Simulation summary

Fe2Co2Ni (R3m), (11-20) surface, 6.2 Å film; r2SCAN meta-GGA; density of states within about 0.2 eV of the Fermi energy: 0.717 states/eV per atom; spin polarization ratio near the Fermi energy: -60.99 %; maximum site-projected spin moment: 3.215 μ_B
tetragonal cerium rhodium germanide CeRh2Ge2(100) (No. 139), 8.2 Å film; HSE06 hybrid DFT; density of states within about 0.2 eV of the Fermi energy: 0.423 states/eV per atom; spin polarization ratio near the Fermi energy: -2.37 %; maximum site-projected spin moment: 1.020 μ_B
tetragonal yttrium scandium arsenide YScAs(101) (No. 129), 10.8 Å film; WC; density of states within about 0.2 eV of the Fermi energy: 1.253 states/eV per atom
tetragonal Rh8Ni intermetallic (No. 139), (001)-oriented surface, 7.5 Å film; r2SCAN meta-GGA; density of states within about 0.2 eV of the Fermi energy: 1.858 states/eV per atom
orthorhombic Ta3Pd intermetallic (No. 65); r²SCAN+SOC; density of states within about 0.2 eV of the Fermi energy: 0.952 states/eV per atom; mean Fermi speed: 3.962 10⁵ m/s
tetragonal Sc5Al3 intermetallic (No. 123), (110)-oriented surface, 4.4 Å film; HSE06 hybrid DFT; density of states within about 0.2 eV of the Fermi energy: 0.800 states/eV per atom
trigonal TiNb2Ru3 intermetallic (No. 164); r²SCAN+D3(BJ); density of states within about 0.2 eV of the Fermi energy: 1.220 states/eV per atom
tetragonal Co3CuAl2 intermetallic (No. 99), (110)-oriented surface, 7.9 Å film; HISS; density of states within about 0.2 eV of the Fermi energy: 0.233 states/eV per atom; spin polarization ratio near the Fermi energy: 8.82 %; maximum site-projected spin moment: 1.884 μ_B
anti-rutile dititanium nitride(001), 4.5 Å film; GGA-PBEsol; density of states within about 0.2 eV of the Fermi energy: 1.059 states/eV per atom
tetragonal ZrTiPdIn intermetallic (No. 99), (110)-oriented surface, 6.4 Å film; GGA-PBEsol; density of states within about 0.2 eV of the Fermi energy: 0.865 states/eV per atom
trigonal Ru2CoNi3 intermetallic (No. 156), (11-20)-oriented surface, 3.9 Å film; GGA-PBEsol; density of states within about 0.2 eV of the Fermi energy: 1.590 states/eV per atom; spin polarization ratio near the Fermi energy: -43.13 %; maximum site-projected spin moment: 1.816 μ_B
rhombohedral Sc4PtNi3 intermetallic (No. 166), (11-20)-oriented surface, 8.9 Å film; r²SCAN+rVV10 (remark: doubtful); density of states within about 0.2 eV of the Fermi energy: 0.530 states/eV per atom
hexagonal CoPt5 intermetallic (No. 189), (10-10)-oriented surface, 16.4 Å film; r2SCAN meta-GGA (remark: doubtful); density of states within about 0.2 eV of the Fermi energy: 0.976 states/eV per atom; spin polarization ratio near the Fermi energy: -36.52 %
Ti2Ni (I4/mcm), (100) surface, 11.9 Å film; BEEF-vdW; density of states within about 0.2 eV of the Fermi energy: 1.579 states/eV per atom
tetragonal AuAgIn intermetallic (No. 107), (110)-oriented surface, 12.6 Å film; GGA-PBEsol; density of states within about 0.2 eV of the Fermi energy: 0.321 states/eV per atom
tetragonal MgHf2In3 intermetallic (No. 123), (110)-oriented surface, 4.4 Å film; r2SCAN meta-GGA; density of states within about 0.2 eV of the Fermi energy: 0.975 states/eV per atom
hexagonal scandium zinc aluminum silicide Sc3ZnAl3Si2(10-10) (No. 189), 17.4 Å film; GGA-PBEsol; density of states within about 0.2 eV of the Fermi energy: 0.486 states/eV per atom
tetragonal vanadium telluride VTe4 (No. 125), ultrathin sheet, 2 layers; HSE06+D3(BJ); density of states within about 0.2 eV of the Fermi energy: 0.116 states/eV per atom; spin polarization ratio near the Fermi energy: 20.57 %; maximum site-projected spin moment: 2.009 μ_B
NbPd8 (I4/mmm); GGA-PBEsol; density of states within about 0.2 eV of the Fermi energy: 0.800 states/eV per atom; G_VRH: 76.03 GPa; polycrystalline Young's modulus (Hill): 203.8 GPa; stiffness matrix element C11: 339.2 GPa; stiffness matrix element C12: 118.0 GPa; stiffness matrix element C13: 181.5 GPa
BaAgZn2 (R-3m); optB88-vdW; density of states within about 0.2 eV of the Fermi energy: 0.702 states/eV per atom; mean Fermi speed: 5.085 10⁵ m/s
rhombohedral Cu3Al4 intermetallic (No. 160); r2SCAN meta-GGA; density of states within about 0.2 eV of the Fermi energy: 0.323 states/eV per atom
rhombohedral Mg8Ag6Sn intermetallic (No. 148), (11-20)-oriented surface, 8.0 Å film; HSE06 hybrid DFT (remark: doubtful); density of states within about 0.2 eV of the Fermi energy: 0.287 states/eV per atom
cubic TiPd2In intermetallic (No. 225); MS-B86bl; density of states within about 0.2 eV of the Fermi energy: 0.797 states/eV per atom; mean Fermi speed: 3.307 10⁵ m/s
Sc6S5 (C2/m), (110) surface, 5.2 Å film; r²SCAN+D3(BJ); density of states within about 0.2 eV of the Fermi energy: 0.747 states/eV per atom
tetragonal RuPtNiAl3 intermetallic (No. 99), (110)-oriented surface, 4.3 Å film; HISS; density of states within about 0.2 eV of the Fermi energy: 0.476 states/eV per atom
trigonal C4MoSiW2 (No. 156); r2SCAN meta-GGA; density of states within about 0.2 eV of the Fermi energy: 0.456 states/eV per atom
ZrNbGa (P4/nmm), (100) surface, 9.6 Å film; r2SCAN meta-GGA; density of states within about 0.2 eV of the Fermi energy: 0.864 states/eV per atom
rhombohedral yttrium bismuth telluride Y2BiTe(11-20) (No. 166), 10.9 Å film; SG4; density of states within about 0.2 eV of the Fermi energy: 0.538 states/eV per atom
orthorhombic Ti5NbAl6 intermetallic (No. 71), (001)-oriented surface, 5.9 Å film; HSE06 hybrid DFT; density of states within about 0.2 eV of the Fermi energy: 0.771 states/eV per atom
orthorhombic Sc6Au5Ga intermetallic (No. 65), (010)-oriented surface, 21.4 Å film; GGA-PBEsol (remark: doubtful); density of states within about 0.2 eV of the Fermi energy: 0.736 states/eV per atom
PdNi2Au3Sn6 (P-3m1), (10-10) surface, 10.7 Å film; GGA-PBEsol; density of states within about 0.2 eV of the Fermi energy: 0.509 states/eV per atom
tetragonal TiCoAgAl intermetallic (No. 99), (110)-oriented surface, 16.1 Å film; GGA-PBEsol; density of states within about 0.2 eV of the Fermi energy: 0.817 states/eV per atom